Zr3GaN (Cmcm, no. 63) | r2SCAN+rVV10 | bulk modulus K 157 GPa
ordered AgGa0.5Al0.5O2 (Pc, no. 7) | HSE (remark: the crystal is unstable) | O2 release energy -0.60 eV per molecule